First-principles data

| Crystal | Case | Functional | Remark | Isotropic hyperfine coupling constant of ¹⁷⁷Hf [MHz] | ¹⁷⁷Hf anisotropic hyperfine parameter b (A∥ = a + 2b) [MHz] |
|---|---|---|---|---|---|
| ferroelectric orthorhombic hafnium dioxide | pair made of Y at the Hf position and the O vacancy, charge 0, spin 1/2, on the O site with 3 Hf at a mean 2.10 Å, about C1 symmetry, nucleus: Hf with 6 O at 2.02 to 2.22 Å, 3.57 Å from the atom with the most spin | r2SCAN on HSE06 geometries | hardly checked against measurements for such a metal; the electron may be partly the host's own; the orbital term is left out, and may be large; the isotropic part lacks core polarization | 68.5 | 8.85 |